According to BLYP, the Mg-Sc-Au-Zn compound Mg3Sc2Au2Zn (P-4m2) has an electronic density of states near the Fermi level (within about 0.2 eV) of 0.524 states/eV per atom. According to r2SCAN+SOC, LaCuBi2 (P4/nmm) (remark: doubtful) has an electronic density of states near the Fermi level (within about 0.2 eV) of 0.312 states/eV per atom. According to rMS-RPBEl, vanadium indium carbide (V2InC) (P63/mmc) has an electronic density of states near the Fermi level (within about 0.2 eV) of 0.643 states/eV per atom. At the r2SCAN+SOC level, cobalt hafnium silicide (Co2HfSi2) (I4/mmm) (+3% biaxial strain in the (100) plane, other dimensions held) shows an electronic density of states near the Fermi level (within about 0.2 eV) of 0.458 states/eV per atom, an E_strained − E_unstrained of 33.02 meV per atom and a mean biaxial stress (tension positive) of 12.55 GPa. At the optB86b-vdW level, vanadium gallium antimonide (V6GaSb) (Pm-3) (on the lattice of V6SnSb) shows an electronic density of states near the Fermi level (within about 0.2 eV) of 1.692 states/eV per atom. At the r2SCAN+rVV10 level, SnIn2Se2Te2 (R3m) shows an electronic density of states near the Fermi level (within about 0.2 eV) of 0.224 states/eV per atom. According to DFT-r2SCAN, the Pt-Zn compound PtZn2 (I4/mmm) has an electronic density of states near the Fermi level (within about 0.2 eV) of 0.368 states/eV per atom, an avg. Fermi velocity vF of 7.198 10⁵ m/s, a polarization-averaged intraband plasma energy of 7.166 eV, an in-plane Drude plasma frequency of 6.288 eV, a bare c-axis plasma frequency ωp,c of 8.659 eV and a ρ × λ (directional average) of 9.384 10⁻¹⁶ Ω m². According to DFT-r2SCAN, the Cu-Ga-Al compound CuGaAl2 (Cmcm) has an electronic density of states near the Fermi level (within about 0.2 eV) of 0.337 states/eV per atom. At the DFT (LDA) level, the Pt-Ag-Cu compound PtAgCu3 (R3m) shows an electronic density of states near the Fermi level (within about 0.2 eV) of 0.329 states/eV per atom. According to AM05, CaY2Pt3 (P4/mmm) has an electronic density of states near the Fermi level (within about 0.2 eV) of 0.462 states/eV per atom. At the DFT-PBEsol level, the Ca-Ag-Ga compound CaAg3Ga2 (Cmmm) (+2% biaxial strain in the (001) plane) shows an electronic density of states near the Fermi level (within about 0.2 eV) of 0.364 states/eV per atom and a mean biaxial stress (tension positive) of 2.459 GPa. According to MS-B86bl, the Ta-Nb-Mo compound TaNb2Mo3 (P4/mmm) has an electronic density of states near the Fermi level (within about 0.2 eV) of 0.594 states/eV per atom. At the DFT-PBEsol level, the Ta-Zn-Al compound TaZn2Al (P4/mmm) shows an electronic density of states near the Fermi level (within about 0.2 eV) of 0.231 states/eV per atom, a Voigt–Reuss–Hill shear modulus of 92.03 GPa, a Young's modulus (Voigt–Reuss–Hill average) of 228.0 GPa, a single-crystal elastic constant C11 of 257.1 GPa, a single-crystal elastic constant C12 of 88.41 GPa and a single-crystal elastic constant C13 of 93.17 GPa. At the DFT-r2SCAN level, CrB-type YGe (+2.4% shear strain between [010] and [100]) shows an electronic density of states near the Fermi level (within about 0.2 eV) of 0.458 states/eV per atom, an avg. Fermi velocity vF of 4.955 10⁵ m/s, an E_strained − E_unstrained of 2.251 meV per atom and a shear component of the stress tensor of 1.315 GPa. According to rSCAN, Ti4AlSiC2 (P-6m2) has an electronic density of states near the Fermi level (within about 0.2 eV) of 0.380 states/eV per atom. At the AM05 level, NbMoSi (Ima2) shows an electronic density of states near the Fermi level (within about 0.2 eV) of 0.840 states/eV per atom. According to DFT-HSE06, Ga5N2PAs2 (R3m) has an electronic density of states near the Fermi level (within about 0.2 eV) of 0.045 states/eV per atom. At the DFT-r2SCAN level, cubic antiperovskite Mn3CuN (remark: not the ground state) shows an electronic density of states near the Fermi level (within about 0.2 eV) of 0.279 states/eV per atom, a spin polarization near EF of -7.42 % and a largest single-site spin moment (m_max) of 3.352 μB. As measured, Mn3CuN (tetragonal, P4/mmm) has an ordered moment of 1.12 μB (for Mn, Mn III site, approximate). According to DFT (LDA), barium palladium zinc arsenide (BaPdZnAs2) (I-4m2) has an electronic density of states near the Fermi level (within about 0.2 eV) of 0.514 states/eV per atom. At the DFT-r2SCAN level, the Zr-Cu compound Zr3Cu (P4/mmm) shows an electronic density of states near the Fermi level (within about 0.2 eV) of 0.791 states/eV per atom, a polarization-averaged intraband plasma energy of 3.446 eV and a ρ × λ (directional average) of 16.64 10⁻¹⁶ Ω m². At the DFT-PBEsol level, scandium zinc germanide (Sc3Zn2Ge) (P-3m1) shows an electronic density of states near the Fermi level (within about 0.2 eV) of 0.588 states/eV per atom, a Voigt–Reuss–Hill shear modulus of 45.33 GPa, a Young's modulus (Voigt–Reuss–Hill average) of 115.9 GPa, a single-crystal elastic constant C11 of 171.8 GPa, a single-crystal elastic constant C12 of 58.72 GPa and a single-crystal elastic constant C13 of 36.58 GPa. According to DFT-r2SCAN, the Sc-Pt-Rh compound ScPtRh2 (P4/mmm) (at 10 GPa) has an electronic density of states near the Fermi level (within about 0.2 eV) of 0.740 states/eV per atom and an avg. Fermi velocity vF of 4.948 10⁵ m/s. According to DFT (LDA), MgY3N (Pm-3m) has an electronic density of states near the Fermi level (within about 0.2 eV) of 1.011 states/eV per atom. At the DFT-r2SCAN level, AgYZn4 (P6/mmm) shows an electronic density of states near the Fermi level (within about 0.2 eV) of 0.464 states/eV per atom, a polarization-averaged intraband plasma energy of 5.956 eV, an in-plane Drude plasma frequency of 6.106 eV, a bare c-axis plasma frequency ωp,c of 5.641 eV, a ρ × λ (directional average) of 10.72 10⁻¹⁶ Ω m² and an ab-plane ρ × λ of 10.46 10⁻¹⁶ Ω m².